Computed values

KUF6 (R-3), (11-20) surface, 11.5 Å film by LDA+U -> valence band maximum below the vacuum level 9.08 eV
KTlAu2Te2 (P-3m1), (11-20) surface, 9.3 Å film by PBEsol -> valence band maximum below the vacuum level 4.42 eV
monoclinic InSnS2Br (P21/m, No. 11), two-dimensional crystal, 2 layers by WC -> valence band maximum below the vacuum level 5.92 eV
ilmenite-type ZnGeO3(10-11) surface (R-3, No. 148), 4.1 Å film by HSE06 -> valence band maximum below the vacuum level 7.40 eV
monoclinic TaTiO4(001) surface (P21/c, No. 14), 10.1 Å film by HSE12s -> valence band maximum below the vacuum level 6.00 eV
MgZn2O3 (P-3m1), (11-20) surface, 9.0 Å film by r²SCAN+D3(BJ)-ATM -> valence band maximum below the vacuum level 5.08 eV
monoclinic NbO2(001) surface (P21/c, No. 14), 5.1 Å film by r2SCAN -> valence band maximum below the vacuum level 5.05 eV
tetragonal SnPb4S5(110) surface (I4/m, No. 87), 6.6 Å film by r²SCAN+rVV10 -> valence band maximum below the vacuum level 4.20 eV
monoclinic Sb2SSeTe (Cm, No. 8), two-dimensional crystal, 2 layers by r²SCAN+D4 (remark: doubtful) -> valence band maximum below the vacuum level 5.51 eV
tetragonal Al2SiSe(110) surface (I-42d, No. 122), 8.0 Å film by r2SCAN -> valence band maximum below the vacuum level 5.29 eV
K2BeO2 (P21/c), (010) surface, 8.6 Å film by HLE16 -> valence band maximum below the vacuum level 4.19 eV
USeO5 (P21/m), sheet, 1 layer by rVV10 -> valence band maximum below the vacuum level 7.41 eV
MgBe2S3 (Cc), (010) surface, 16.4 Å film by PBEsol+D3(BJ) -> valence band maximum below the vacuum level 6.08 eV
monoclinic Lu2O3(100) surface (C2/m, No. 12), 4.5 Å film by HSE06 -> valence band maximum below the vacuum level 6.10 eV
trigonal VPbAsO6(11-20) surface (P312, No. 149), 10.0 Å film by r2SCAN -> valence band maximum below the vacuum level 7.22 eV
AsO2, Se substituting for O (site 1 of 3) in a sheet, 1 in 16 by r2SCAN (remark: doubtful) -> valence band maximum below the vacuum level 7.77 eV
hexagonal LiNaO2(11-20) surface (P63/mmc, No. 194), 8.2 Å film by SCAN+rVV10 -> valence band maximum below the vacuum level 3.86 eV
monoclinic AlGaIn2Se6(010) surface (C2/c, No. 15), 8.2 Å film by HLE16 -> valence band maximum below the vacuum level 6.85 eV
trigonal Be2LiNaP2(11-20) surface (P-3m1, No. 164), 5.5 Å film by PBEsol+D3(BJ) -> valence band maximum below the vacuum level 4.68 eV
wurtzite CdSe (P63mc), (10-10) surface, 7.5 Å film by vdW-DF2 -> valence band maximum below the vacuum level 5.98 eV; vs experimental value: CdSe (P63mc): ionisation energy 6.65 eV
ullmannite-type IrSbSe(001) surface, 9.3 Å film by TASK -> valence band maximum below the vacuum level 4.82 eV
orthorhombic MgCa2O3(001) surface (Immm, No. 71), 4.9 Å film by PBEsol -> valence band maximum below the vacuum level 3.15 eV
monoclinic CdAg2GeSe3Te(010) surface (Cm, No. 8), 8.4 Å film by LDA -> valence band maximum below the vacuum level 5.75 eV
orthorhombic TiBa2S3Se(010) surface (Immm, No. 71), 7.3 Å film by HSE06 -> valence band maximum below the vacuum level 4.72 eV